At the r2SCAN+rVV10 level, a free-standing (001) film of 4 cation layers cut from polar orthorhombic (Pca21) ZrO2 (polar axis c, with 1 × (OH⁻ added on the positive face and H⁺ added on the negative face) per 27 Å² cell) (remark: the same calculation in HSE06 missed its lab check; sensitive to the arrangement of H; the k-mesh can miss a band edge) shows a bulk-based ionization potential (IP) of the positive polar face of 6.89 eV and an ionisation potential from the bulk valence band maximum at the negatively polarised face of 6.95 eV.

According to one-shot HSE06 on r2SCAN+rVV10 orbitals and geometries, a freestanding (100)-oriented tetragonal HfO2 (P42/nmc) thin film with a thickness of 8 cation layers (Miller indices based on a 3.6 × 3.6 × 5.2 Å unit cell, each surface carrying 1 extra O in peroxide form per 37 Å² cell) (remark: this method missed its lab check; it may have no barrier to the lower form; only metastable; the k-mesh can miss a band edge) has an E_vac − E_VBM(bulk) averaged over both surfaces of 7.78 eV.

According to r2SCAN+rVV10, a free-standing Hf0.5Zr0.5O2 slab (parent phase: polar orthorhombic Pca21, orientation: (001), cation layers: 8) (polarization along c, alternating Hf and Zr planes, 1 F⁻ adsorbed on the positive surface and as many O replaced by F on the negative surface per 26 Å² cell) (remark: the same calculation in HSE06 missed its lab check; the k-mesh can miss a band edge) has a bulk-based ionization potential (IP) of the positive polar face of 6.80 eV and an ionisation potential from the bulk valence band maximum at the negatively polarised face of 7.57 eV.

According to HSE06 on r2SCAN+rVV10 geometries, an isolated slab of 4 cation layers cleaved from bulk rutile TiO2 (P42/mnm) along the (110) plane (pristine surfaces, ε_biaxial = -2%) (remark: this method missed its lab check; the k-mesh can miss a band edge) has an E_vac − E_VBM(bulk) averaged over both surfaces of 8.41 eV.